Simulation summary

At the r2SCAN on r2SCAN+rVV10 geometries level, the reaction Si-N + H2O → Si-OH + H-N of one molecule with one Si-N bond in amorphous Si28B24N54C8H10 cell representing SiBCN with 8 at.% H (mean over 3 typical bonds) (remark: the same calculation in r2SCAN+rVV10 missed its lab check on reaction energies; the glass is a bond-switching model; this glass's gap and easiest reactions may be those of defects; many such bonds gave no path; at some sites the attacked bond doesn't fully break) shows a ΔE_rxn (vs. free molecule + empty glass, negative = favourable) of 1.03 eV.
According to optB88-vdW//rev-vdW-DF2, the surface reaction C2H5* → CH3CH* + H* on the Si-terminated PtSi(011) surface (axes b < a < c) (remark: not checked against measurements) has a reaction energy with each species adsorbed separately of 0.83 eV.
According to rev-vdW-DF2//r2SCAN+rVV10, the reaction MoCl5 → MoCl4* + Cl* at a full inhibitor layer of acetone (bound by acetone → C3H5O* + ½ H2; 4.6 per nm²) on bare Mo(110) (1.54 nm² cell) (remark: not checked against measurements; the inhibitors move aside, over an unknown barrier) has a ΔE_r for forming the adsorbed products from the non-interacting reactants of -1.35 eV.
According to optB88-vdW//rev-vdW-DF2, the reaction SiH2I2* → SiH2I* + I* on Ni/Si-terminated NiSi(111) precovered with 2.6 Si per nm² (1.16 nm² cell) (remark: not checked against measurements) has a reaction energy with each species adsorbed separately of -0.87 eV.
According to optB88-vdW//r2SCAN+rVV10, the reaction MeSO3H → O3SMe* + H* (by O-H scission; MeSO3H = methanesulfonic acid) on non-crystalline Al2O3 with 7.2 surface OH groups per square nanometer (1.11 nm² cell) (remark: not checked against measurements; one patch of a glass that a learned potential made; the slab has a lower form) has a ΔE_r for forming the adsorbed products from the non-interacting reactants of -1.63 eV.
At the rev-vdW-DF2 level, the reaction CH3* → CH2* + H* on Co(0001) (remark: not checked against measurements) shows a reaction energy with each species adsorbed separately of 0.10 eV.
According to ωB97M-V//r2SCAN+rVV10, the etch step *NH2 + *NH → *N + NH3(g) (NH3 forming from NH2 and a neighbouring NH; once the site has reacted with 3 HCl) on bare AlN(10-10) (0.93 nm² cell) (remark: not checked against measurements; the initial surface may have a lower form) has a ΔE_rxn (to separated products) of 4.48 eV and a ΔE_rxn (to adsorbed products) of 2.84 eV.
According to r2SCAN+rVV10//rev-vdW-DF2, the elementary step P(CH3)3* → P(CH3)2* + CH3* on θ-CuAl2(001) with Al termination (remark: not checked against measurements) has a reaction energy with each species adsorbed separately of -0.12 eV.
According to PBE0-D3(BJ) on r2SCAN+rVV10 geometries, the reaction Si-O + H2O → Si-OH + H-O of one molecule with one Si-O bond in Na2Si2O5 (amorphous) (at one 1.67 Å bond picked for a low product, with the attacked Si bonded to 4 O, and the leaving O to 2 Si and 1 Na at angles of 92° and 150° to the bond) (remark: the same calculation in r2SCAN+rVV10 missed its lab check on reaction energies; a learned potential made the glass; other bonds change too; the search is unsure in glasses with a metal) has a ΔE_rxn (vs. free molecule + empty glass, negative = favourable) of -1.34 eV.
At the r2SCAN+rVV10//rev-vdW-DF2 level, O loss from adsorbed CH3O to give CH3* and O* on β-Mo2N(001) with Mo/N termination (remark: not checked against measurements) shows a reaction energy with each species adsorbed separately of -0.67 eV.
At the optB88-vdW//rev-vdW-DF2 level, the reaction SiClF* → SiF* + Cl* on Si-terminated TaSi2(10-12) (remark: not checked against measurements) shows a reaction energy with each species adsorbed separately of -0.49 eV.
At the r2SCAN+rVV10 level, the reaction Ta-N + HF → Ta-F + H-N of one molecule with one Ta-N bond in Ta3N5 (amorphous) (at one 2.08 Å bond picked for a low transition state, with the attacked Ta bonded to 6 N, and the leaving N to 3 Ta at angles of 90° and 100° to the bond) (remark: this method missed its lab check on reaction energies; a learned potential made the glass; the search is unsure in glasses with a metal; the molecule falls apart with no barrier; the attacked bond doesn't fully break) shows a ΔE_rxn (vs. free molecule + empty glass, negative = favourable) of -1.34 eV.
At the optB88-vdW//rev-vdW-DF2 level, the surface reaction NH2* → NH* + H* on the Si-terminated MnP-type RhSi(011) surface (axes b < a < c) (remark: not checked against measurements) shows a reaction energy with each species adsorbed separately of 1.23 eV.
According to r2SCAN+rVV10, the reaction Si-H* + aniline → Si-NHPh* + H2 on α-cristobalite SiO2(101) with 4.9 Si-H per nm² (1.63 nm² cell) (remark: not checked against measurements) has a ΔE_r for forming the adsorbed products from the non-interacting reactants of -0.80 eV, an overall reaction energy, separated reactants to separated products of -0.75 eV and a ΔE_des (gaseous product) of 0.05 eV.
According to r2SCAN+rVV10//rev-vdW-DF2, the reaction Ti(CH3)CpCl2* + H* → TiCpCl2* + CH4* on Al-terminated Al3Ti(110) (remark: this method puts whole depositions too far uphill; may include the slab's own magnetism) has a reaction energy with each species adsorbed separately of -1.35 eV.
According to rev-vdW-DF2//r2SCAN+rVV10, the etch step (*Ge)(*Si)GeCl2 + Cl2(g) → (*Ge)GeCl3 + *SiCl (Cl2 breaking the Ge-Si back bond; once the site has reacted with 1 Cl2) on Cl/Si0.5Ge0.5(100)-(2×1) at a coverage of one Cl on each dimer atom (at the Ge that starts bonded to Cl at 2.18, Cl at 2.27, Si at 2.44 and Ge at 2.52 Å, whose 2.44 Å bond breaks, 1.22 nm² cell) (remark: not checked against measurements; includes the strain of a crowded layer; one random arrangement of the alloy) has an energy of reaction (infinitely separated reactants to product) of -2.32 eV.